Computed values

With r2SCAN, we obtain for Sn$_{2}$CdBi$_{2}$ (I4/mmm) a formation energy of 0.2 eV per atom.
With r2SCAN+D3(BJ), we obtain for ScSiS$_{3}$ (P$\bar{3}$1m) a formation energy of -1.5 eV per atom.
With r2SCAN, we obtain for SrGeTe2 (P4/mmm) a formation energy of -0.9 eV per atom.
With PBEsol, we obtain for Mg$_{2}$Cd$_{2}$ZnTe$_{5}$ (Cm) a formation energy of -0.6 eV per atom.
Calculations on TiCuAg (P6/mmm) with PBEsol yield a formation energy of 0.0 eV per atom.
With r2SCAN, we obtain for ZnCd$_{4}$S$_{4}$Se (P1) a formation energy of -0.8 eV per atom.
Calculations on Cd$_{2}$BiPS$_{6}$ (Cmc2$_{1}$) with r2SCAN (remark: doubtful: it includes the strain energy of another functional's geometry) yield a formation energy of -0.5 eV per atom.
Calculations on Ta$_{2}$Te$_{8}$ICl (C2) with LDA (remark: doubtful: it includes the strain energy of another functional's geometry) yield a formation energy of -0.4 eV per atom.
With HSE06, we obtain for Sr$_{2}$AgBi (P4/mmm) (input structure: variant 2 in space group P4/mmm) (remark: doubtful: it includes the strain energy of another functional's geometry) a formation energy of -0.6 eV per atom.
Calculations on Hf$_{4}$C$_{3}$O (Cmmm) with PBEsol yield a formation energy of -1.5 eV per atom.
Calculations on TaCoGe (P$\bar{4}$3m) with r2SCAN yield a formation energy of -0.1 eV per atom.
Calculations on V2N (I41/amd) with r2SCAN yield a formation energy of -1.0 eV per atom. In the lab, V2N (P-31m) shows a formation enthalpy of -264.5 kJ/mol (298 K).
Calculations on TaVCo$_{2}$ (P2$_{1}$/m) with r2SCAN yield a formation energy of -0.1 eV per atom.
With r2SCAN, we obtain for CrCo$_{4}$Ga$_{3}$ (P4/mmm) a formation energy of -0.1 eV per atom.
Calculations on Ni2VSi (Pmc21) with LAK (remark: doubtful: it includes the strain energy of another functional's geometry) yield a formation energy of -0.2 eV per atom.
Calculations on PtPdAgIn (Pmmm) with PET-OMAD-S (machine-learned potential) yield a formation energy of -0.4 eV per atom.
With MACE-MPA-0 (machine-learned potential), we obtain for CoCu$_{4}$Ti$_{7}$ (Cmm2) a formation energy of 0.0 eV per atom.
With MACE-MPA-0 (machine-learned potential), we obtain for PZT 50/50 (Pmm2) (remark: doubtful: it relaxed to a cell whose proportions differ from the given one's by over 8%) a formation energy of -2.5 eV per atom.
Calculations on silver gallium telluride (I$\bar{4}$2d) with PBEsol yield a formation energy of -0.2 eV per atom. Experimentally, AgGaTe2 (I-42d) has a formation enthalpy of -119.6 kJ/mol (298 K, EMF).
Calculations on Zr2AuIn3 (R-3m) with PBEsol yield a formation energy of -0.3 eV per atom.
With RPA@r2SCAN, we obtain for TiTaGe (P4/nmm) a formation energy of -0.5 eV per atom.
Calculations on GeMo$_{2}$C$_{2}$Sn (I$\bar{4}$m2) with PET-MAD-S 1.6 (machine-learned potential) yield a formation energy of 0.8 eV per atom.
Calculations on NbRuCoAl (Pmmm) with r2SCAN yield a formation energy of -0.5 eV per atom.
Calculations on Rb$_{2}$TlBr$_{3}$ (Immm) with PBEsol yield a formation energy of -1.5 eV per atom.
With SCAN, we obtain for PtZn$_{7}$ (Fm$\bar{3}$m) (remark: doubtful: it includes the strain energy of another functional's geometry) a formation energy of -0.2 eV per atom.
Calculations on Pb2MgSe3 (Immm) with PBEsol yield a formation energy of -0.7 eV per atom.
With r2SCAN, we obtain for BaZrNi$_{2}$Sb$_{2}$ (R3m) a formation energy of -0.8 eV per atom.
With r2SCAN, we obtain for In$_{5}$AlP$_{4}$Sb$_{2}$ (P3m1) a formation energy of -0.3 eV per atom.
With HSE06, we obtain for BaFe$_{2}$Ga$_{5}$ (Immm) a formation energy of -0.2 eV per atom.
Calculations on Li$_{6}$PO$_{5}$F (F$\bar{4}$3m) with HSE06 yield a formation energy of -2.4 eV per atom.
With LDA, we obtain for niobium disulfide (P6$_{3}$/mmc) (initial symmetry P63/mmc) a formation energy of -1.2 eV per atom. In the lab, NbS2 (phase not stated) shows a formation enthalpy of -356 kJ/mol (298.15 K).
Calculations on Sr2CdSb2 (Cmc21) with MACE-MPA-0 (machine-learned potential) yield a formation energy of -0.8 eV per atom.